r²SCAN gives interstitial H in TiWC2 (R3m) a H binding energy (one added atom) of -1.33 eV and a volume change on inserting one H atom of 2.1 Å^3.

G₀W₀@r2SCAN (with r2SCAN's spin-orbit coupling added) gives BaCdH4 (barium cadmium hydride) (Pnma) a theoretical direct QP gap (G₀W₀+SOC) of 4.32 eV and a theoretical G₀W₀+SOC gap difference Eg(direct) − Eg(fundamental) of 0.00 eV.

r²SCAN gives KBa4O4 (potassium barium oxide) (I4/m) (remark: with most of the surface rearranged) an average surface energy γ_avg of the Wulff particle of 0.33 J/m², a Wulff area ratio A_{hkl}/A_total for the dominant form of 37 %, a flatness of the crystal's equilibrium form of 1, a Wulff shape elongation of 1.12, a Wadell sphericity of the Wulff polyhedron of 0.89 and an E_form (5 nm NP) of -2.289 eV atom⁻¹.

r2SCAN+rVV10 gives Cs2AgI3 (cesium silver iodide) (Pnma) a bulk modulus of 13 GPa.

r2SCAN+U+rVV10 predicts that Cu(NO3)2 (P-1) has a bulk modulus of 14 GPa.

r2SCAN+U+rVV10 predicts that KGdCu2O4 (P4/mmm) has a density of 6.17 g/cm^3 and an energy relative to competing phases of 12 meV per atom.

PBEsol predicts that BaHfTi2N4 (barium hafnium titanium nitride) (P4/nmm) has a magnetic moment of 0.0 μB per atom.

r²SCAN predicts that the (11-20) face of Rh5Cu3Ga11 intermetallic (R3m) has a workfunction of 4.7 eV.

r2SCAN with the RPA's correction gives a neutral Nb vacancy (V_Nb) in NbRuB2 (niobium ruthenium boride) (Pnma) a RPA-corrected niobium vacancy formation energy of 3.31 eV.

r²SCAN gives Ca2Rh2Al (Immm) an atomic volume of 20 Å3/atom.

r²SCAN gives Fe13Cu2Si4 (iron copper silicide) (R-3m) an elastic shear modulus of 65 GPa and a modulus of elasticity in tension of 174 GPa.

r²SCAN predicts that a cubic perovskite CaNiH3(1 0 0) slab has a meta-GGA (r2SCAN) adsorption energy for *H of -0.42 eV.

Slack's formula on r2SCAN+rVV10's elastic constants predicts that rock-salt SrSe (Fm-3m) has a lattice thermal conductivity at 300 K from the Slack model of 18.0 W/m-K.

r2SCAN+rVV10 gives Sr3MgCdAs2Se2 (P63mc) an elastic shear modulus of 33 GPa and a modulus of elasticity in tension of 81 GPa.

r²SCAN gives LiNi2Sn2 (P-3m1) a magnetic moment of 0.0 μB per atom.

r²SCAN gives Ca3 Li3 Mg16 Nd3 Zn4 (R3m) an enthalpy of formation of -0.1 eV atom⁻¹.